Simulation summary

reaction Ni(CH3N(CH2)CH2CH(CH3)O)(dmap)* → Ni(dmap)* + CH3N(CH2)CH2CH(CH3)O* on Ni(111), dmap: 1-dimethylamino-2-propoxide; rev-vdW-DF2 (remark: this method missed its lab check; the barrier may be too low, as DFT didn't follow the whole path); activation barrier relative to the adsorbed reactant 0.74 eV
cubic Y2O3 (Ia-3), vanadium (V, which isn't a vacancy) on Y's site, on the Y site with 6 O neighbours at a mean 2.28 Å, net spin 0 μB at charge +2 and 1 μB at charge +1; HSE06 hybrid DFT (remark: the host also self-traps holes; such barriers missed their lab check, and real ones can be far lower); classical barrier for hole capture at charge state +1 (configuration-coordinate diagram) 0.13 eV; nonradiative hole capture barrier in the Marcus approximation, charge state +1 before capture 0.07 eV
zinc-blende GaAs (#216), Pt$_{i}$, charge +1, spin 1/2, about C1 symmetry, nucleus: Pt with 3 As at 2.36 to 2.62 Å and 3 Ga at 2.43 to 2.73 Å, part of the defect, 2.36 Å from the atom with the most spin; PBEsol on HSE06 geometries; spin density integrated over the atom's Voronoi cell 0.118 electrons
C_O-F complex near the a-Al$_2$O$_3$/a-InGaZnO$_4$ interface, within non-crystalline InGaZnO$_4$, 1.2 Å from interface no. 1; HSE06 hybrid DFT (remark: one site in one model; a nearby site is lower; a lower state of another sort isn't counted; includes a wider rearrangement of the stack; an unsure charge correction; its depth differs with its charge; not checked against measurements); fluorine binding energy (positive when bound, relative to the free atom) for a charge-conserving reaction at q = +5 6.54 eV
C (#227), interstitial carbon atom at a 30° Shockley partial dislocation, Burgers vector 1/6⟨112⟩, line along ⟨110⟩, glide plane (111), core structure: glide set, with its core atoms paired along the line, one defect per 10.1 Å of line; r2SCAN meta-GGA; ΔV$_{rel}$ (bulk, q = 0) 10.9 Å3
the transition state of the gas-phase protolysis RhF5I + HI → RhF4I2 + HF, quartet path; ωB97X-D3(BJ); H-F distance (forming bond) 1.51 angstrom; H–F Mayer bond order (forming bond) 0.15
MgAl$_2$O$_4$ (magnesium aluminum oxide) (#227), spinel-type structure, shear on the (111) plane in the [11$\bar{2}$] direction, remaining stresses relaxed to zero; r2SCAN meta-GGA; relative volume change at 1.4% shear strain 0.0 %; relative volume change at 3.5% shear strain 0.0 %; relative volume change at 7% shear strain -0.1 %; relative volume change at 10.5% shear strain -0.3 %; relative volume change at 14% shear strain -0.7 %; relative volume change at 17.5% shear strain -1.1 %
short-circuited TiN(111)/Hf$_{0.5}$Zr$_{0.5}$O$_2$(001)/TiN(111) capacitor with a polar Pca2_1 film and Ti-terminated electrodes, 8 cation planes thick, ordered alloy, rock-salt TiN strained to fit the film, abrupt single-domain model, polarization counted from cubic fluorite, with Al in place of the metal of the electrode's first plane at its top interface, at the top electrode; r2SCAN+rVV10 (remark: this method missed its lab check; electrons in the film probably pin an interface's barrier; includes any change in the interface's bonding); change in electron Schottky barrier height on polarization reversal (P away from minus toward the electrode) 0.54 eV
amorphous Ga$_2$O$_3$, Ga atom (bonded to 4 O; 2.91 Å from the defect) at interstitial H (charge -1; as a hydroxyl; nearest metals Ga at 2.5 Å, Ga at 2.5 Å, Ga at 2.8 Å, Ga at 2.9 Å and Ga at 3.1 Å); HSE06 on r2SCAN geometries (remark: such values missed their lab check; a learned potential made the glass; metals trap two of the electrons); ⁷¹Ga QCC (C_Q) -17.2 MHz
non-crystalline SiO$_2$ with 4.1 surface OH per nm², reaction O-H* + O-GeCl3* → (O)2GeCl2* + HCl (later ligand exchange; following O-H* + GeCl4 → O-GeCl3* + HCl; the grafted Ge is bonded to one O of the surface), surface supercell of 1.45 nm²; rev-vdW-DF2//r2SCAN+rVV10 (remark: not checked against measurements; one patch of a glass that a learned potential made); energy of reaction to the separated products 0.71 eV; reaction energy to separated products at the most favorable site found 0.58 eV; reaction energy to the adsorbed products, before desorption 0.45 eV; desorption energy of the gaseous product 0.26 eV
4H-SiC (#186), Al$_{Si}$–Ge$_{Si}$, 4H polytype, charge 0, spin 1/2, on the hexagonal site of Si and the hexagonal site of Si, about C1 symmetry, nucleus: C with 3 Si at 1.88 Å and 1 Ge at 1.98 Å, 6.3 Å from the atom with the most spin; r2SCAN on HSE06 geometries (remark: probably depends on the cell's size; in a test radical the isotropic part was over 25% off the all-electron value); ¹³C Fermi contact term a 10.2 MHz; axial component b of the carbon-13 hyperfine tensor (A∥ = a + 2b) 7.25 MHz
SiO$_2$/Si(111) (model 2), Si atom (bonded to 3 O at 1.61 to 1.63 Å and 1 Si at 2.34 Å; 4.0 Å from the defect's centre; 0.6 Å into the amorphous SiO2 from the interface) at a Si dangling bond (backed by three O) (charge 0; spin moment 1 μB; 1.2 Å into the amorphous SiO2 from the interface) in a stack; HSE06 hybrid DFT (remark: one small model of the interface); ground-state IAO charge of Si 1.48 e